Computed values

A (100)-oriented slab of magnesium metasilicate (about 12 Å thick (on the ordered crystal's own axes), with Se for the outermost O) was studied in HSEsol, where its E_vac − E_VBM equals 4.64 eV.
A sheet of AgNO2 (Imm2) (3 layers) was studied in PBE0@PBE, where its E_vac − E_VBM equals 7.84 eV.
Within DFT (LDA), the (11-20) facet of BiTlSeTe (No. 160) (6.5 Å film) is found to have an E_vac − E_VBM of 4.52 eV.
Within DFT (LDA), a two-dimensional (2D) nanosheet of InBiSe3 (No. 160) (2 layers) (remark: doubtful) is found to have an E_vac − E_VBM of 5.56 eV.